First-principles data

r2SCAN+rVV10 gives Ge2 Mo1 O6 (#12) a density of 6.31 g/cm³, an energy above competing phases of 33 meV/atom and a cohesive energy of 5.42 eV/atom. r2SCAN predicts that the (31-3) surface of Ni5Ge3 (C2/c) (no spin) has a work function of 4.8 eV. r2SCAN+U gives Ba3Ti2O7 (I4/mmm) a mean surface energy of the equilibrium shape of 0.68 J/m², a share of the equilibrium shape on its main form of face of 54 %, a flatness of the equilibrium shape of 2.15, an elongation of the equilibrium shape of 1, a sphericity of the equilibrium shape of 0.80 and a formation energy of a 5 nm particle of -3.257 eV per atom. HSE06 predicts that Ga2 O6 Se1 (#136) has a calculated least direct gap of 2.35 eV and a calculated band gap with spin-orbit coupling of 2.35 eV.